optB88-vdW run on SrZn2F6 (P-31m), +1% uniaxial strain along [1-100] finished: computed direct band gap = 4.856 eV
optB86b-vdW run on Sc4TiO8 (C2/m) finished: computed direct band gap = 2.977 eV
HSE run on orthorhombic PtNiCuAl3 (Amm2, orthorhombic) finished: computed bandgap = 0.0 eV
TM run on D022 VAl3 (I4/mmm, tetragonal), +1.6% uniaxial deformation along [100] finished: volume per atom = 14 A^3/atom
GGA-PBEsol run on Sr3Sb2O8 (R-3m) finished: electron effective mass m* = 0.36 m₀
GGA-PBEsol run on InZnRhO4 (Imma) finished: bulk modulus K = 165 GPa
GGA-PBEsol run on PtNiIrAl3 (P4mm) finished: electronic DOS in a window of about ±0.4 eV centered on the Fermi energy = 0.333 states/eV per atom, maximum zone-centre vibrational frequency of the computational cell = 399.9 cm⁻¹
LDA run on rhombohedral As2SSe2 (R-3m, rhombohedral), +3% (0001) biaxial strain, out-of-plane dimension fixed (remark: doubtful: the gap is so narrow that the bands may be crossed or inverted) finished: computed bandgap = 0.1 eV [experiment: unstrained As2SSe2 (amorphous): optical gap = 1.94 eV]
WC run on tetragonal ordered ZnSe0.5S0.5 (P-4m2, tetragonal) finished: volume per atom = 21 A^3/atom
r²SCAN run on half-Heusler TiPtGe, +1.5% uniaxial deformation along [110] finished: density ρ = 9.907 g/cm3, ⟨d_NN⟩ = 2.572 angstrom, minimum distance from Ge to its nearest neighbors = 2.573 angstrom, distance from germanium to the furthest atom in its first coordination sphere = 2.588 angstrom, avg. transverse strain ε_T = -0.452 %
SevenNet-l3i5 (machine-learned potential) run on C15 NbCr2 (Fd-3m) finished: lowest ω_opt(Γ) (< 0 if imaginary) = 160.4 cm⁻¹
RPA@PBEsol run on cubic PtFe2 (Fm-3m, cubic) (remark: doubtful: it includes the strain energy of another functional's geometry) finished: formation enthalpy = 0.2 eV per atom
GGA-PBEsol run on monoclinic Ba2Ca2Ag3AuBi4 (Cm, monoclinic) finished: volume per atom = 29 A^3/atom
MACE-MPA-0+D3(BJ) (machine-learned potential) run on triclinic AgZnHgI5 (P1, triclinic) finished: bulk modulus K = 10 GPa
r²SCAN run on trigonal LaCu2P2 (P-3m1, trigonal) finished: ρλ along the c-axis = 13.73 10⁻¹⁶ Ω m²
r²SCAN run on Ag2CdSiS4 (I-42m) (remark: doubtful: two programs disagree under PBEsol) finished: harmonic mean of the directional hole effective masses = 0.972 m₀